Calculated properties

According to time-dependent r2SCAN, rhombohedral Zr4CN3 [#166] has a main peak of electron energy loss by TDDFT of 22.0 eV.

According to time-dependent r2SCAN, Ca2HoMoO6 [P21/c] has a main peak of electron energy loss by TDDFT of 37.6 eV.

According to time-dependent r2SCAN, Y2FeC2 [C2/m] has a main peak of electron energy loss by TDDFT of 17.0 eV.

At the time-dependent r2SCAN level, B2 FeCo [#221] shows a main peak of electron energy loss by TDDFT of 25.4 eV.

According to time-dependent r2SCAN, orthorhombic magnesium chromium vanadium selenide (MgCr2V2Se8) [#44] has a main peak of electron energy loss by TDDFT of 19.7 eV.

According to time-dependent r2SCAN, cubic CaS (calcium sulfide) [#216] has a main peak of electron energy loss by TDDFT of 13.2 eV.

According to time-dependent r2SCAN, rhombohedral gadolinium iridium boride (Gd3Ir7B2) [#166] has a main peak of electron energy loss by TDDFT of 34.0 eV.

According to time-dependent r2SCAN, orthorhombic hafnium tin carbide (Hf3SnC) [#63] has a main peak of electron energy loss by TDDFT of 18.1 eV.

At the time-dependent r2SCAN level, hexagonal magnesium rhodium silicide (Mg2RhSi) [#194] shows a main peak of electron energy loss by TDDFT of 16.8 eV.

At the time-dependent r2SCAN level, double perovskite Sr2LuRuO6 shows a main peak of electron energy loss by TDDFT of 31.7 eV.

At the time-dependent r2SCAN level, Cr3IrN [Pm-3m] shows a main peak of electron energy loss by TDDFT of 26.2 eV.

At the time-dependent r2SCAN level, Ba4Ir3O10 [P21/c] shows a main peak of electron energy loss by TDDFT of 28.5 eV.